MoCl4* dissociation into MoCl3* and Cl* on the Si-terminated (112) surface of tetragonal MoSi2 with 5.6 preadsorbed I atoms per nm², cell cross-section 1.24 nm^2
functional: harmonic transition-state theory on optB88-vdW//rev-vdW-DF2
remark: the same calculation in rev-vdW-DF2 missed its lab check on clean surfaces' barriers; the barrier may be too high, as the path starts above the reactants' lowest state; the saddle has no imaginary mode on a rigid slab; the surface itself rearranges; the layer rearranges into a higher form than its reference, and a lower one may exist; the search may have missed a lower arrangement of the layer; may be too fast, as any rise to the separated fragments isn't counted
log10 of the reaction probability per collision from the gas (300 °C, if the layer doesn't block it): -9.6

amorphous In-Ga-Zn-O (In:Ga:Zn = 2:3:1), O atom (neighbours Ga at 1.80 Å (which has 4 O), In at 2.14 Å (6 O), In at 2.14 Å (6 O)), melt-quench model no. 6, without defects
functional: r²SCAN ΔSCF
remark: not checked against measurements; a learned potential made the glass
core-level O 1s binding-energy shift (relative to its element's mean in the defect-free film): -0.24 eV

clean Rh(111) surface, band of the in-plane vibration of H bonded to three Rh (the lower in wavenumber of 2 such; one mode per cell) at the reacting site before the step NMe2* + H* → HNMe2 (earlier: HNMe2 dissociates at a bond to H), supercell cross-section 1.0 nm²
functional: r²SCAN+rVV10
remark: not checked against measurements
infrared intensity (per cell, field normal to the surface): 0.0 km/mol

monoclinic HfO2 (P21/c), Rh on Hf's site, charge +2, spin 3/2, about C1 symmetry, nucleus: Rh with 6 O at 1.85 to 2.13 Å, part of the defect and with the most spin
functional: HSE06
remark: transition-metal guests' couplings missed their lab check; a lower, rearranged state exists; the orbital term is left out, and may be large
isotropic ¹⁰³Rh hyperfine coupling a: 26.5 MHz
axial ¹⁰³Rh hyperfine coupling b (A∥ = a + 2b): -6.95 MHz

reaction of WOCl4 with PH3 to form WO(PH2)Cl3 and HCl in the gas phase
functional: ωB97X-D3(BJ)
W-Cl distance (reacting bond in the first reactant): 2.28 Å
W-Cl Mayer bond order (reacting bond in the first reactant): 1.10
Hirshfeld charge on the W in the first reactant: 0.69 e
H-P distance (reacting bond in the second reactant): 1.42 Å
H-P Mayer bond order (reacting bond in the second reactant): 0.98

α-aluminum oxide (R-3c, no. 167), complex of an O vacancy and a C substitutional on Al, net magnetization 0 μB (q = +1), 1 μB (q = 0), metastable geometry for q = +1
functional: HSE06
remark: it has rearranged away from the named sites; one charge is never the lowest (negative U)
transition level above valence band (+1/0): 3.98 eV
transition level below conduction band (+1/0): 4.14 eV

α-quartz SiO2(0001) with 9.7 geminal silanols per nm² after 9.7 OH per nm² were exchanged for Cl, one impact of a neutral 25 eV Ar atom, normal incidence, impact parameter 1.93 Å to Cl (0.7 Å above the top) and 0.54 Å to O (1.4 Å below the top), slab at 0 K
functional: r²SCAN molecular dynamics
remark: one trajectory, not a mean
greatest depth of the Ar (below the host's highest atom, negative above it): 1.55 Å
closest approach of the projectile to any Cl atom: 2.16 Å
closest approach of the projectile to any O atom: 1.68 Å
closest approach of the projectile to any Si atom: 1.90 Å

CH3C(CH3)NCHCH(ads) on Ni2Al3(10-11) with Al termination
functional: r²SCAN+rVV10//rev-vdW-DF2
remark: the same calculation in rev-vdW-DF2 missed its lab check
formation energy (against CH4(g), NH3(g) and H2(g)): 4.37 eV

gas-phase IrCl3 + CH4 → IrH(CH3)Cl3 oxidative addition transition state, on the triplet potential energy surface
functional: ωB97X-D3(BJ)
C-H distance (breaking bond): 1.69 Å
C-H Mayer bond order (breaking bond): 0.23
Ir-C distance (forming bond): 2.12 Å
Ir-C Mayer bond order (forming bond): 0.73
Ir-H distance (forming bond): 1.55 Å
Ir-H Mayer bond order (forming bond): 0.77

gaseous La(NEtMe)2(OH), name: bis(ethylmethylamido)(hydroxo)lanthanum
functional: binary-encounter-Bethe (BEB) theory on Hartree-Fock orbitals with an ωB97M-V threshold
remark: not checked against measurements
peak total electron-impact ionization cross section: 28.4 Å²
electron energy at the peak of the ionization cross section: 76 eV

amorphous In-Ga-Zn-O (In:Ga:Zn = 1:1:4), Ga atom (bonded to 5 O and 1 H; to 5 O without the defect; 1.85 Å from the defect) at interstitial H (charge -1; as H on metal; nearest metals Zn at 1.8 Å, Ga at 1.8 Å, Zn at 2.2 Å, Zn at 2.5 Å and Zn at 2.7 Å)
functional: r2SCAN
remark: not checked against measurements; a learned potential made the glass; usually not the lowest form at this charge; without the cell's charged background, about 0.2 eV higher per unit of positive charge; with the core hole its sign may differ
initial-state Ga 1s binding-energy shift (relative to its element's mean in the defect-free film): 0.16 eV
initial-state Ga 1s binding-energy shift (relative to the same atom without the defect): -0.01 eV

wurtzite aluminum nitride, complex of an Y substitutional on Al and a B substitutional on Al, ground-state configuration in each charge state
functional: r2SCAN
remark: not checked against measurements
lowest principal value of the elastic dipole (positive if it expands the crystal) (charge 0): -0.5 eV
middle principal value of the elastic dipole (positive if it expands the crystal) (charge 0): 5.0 eV
highest principal value of the elastic dipole (positive if it expands the crystal) (charge 0): 20.3 eV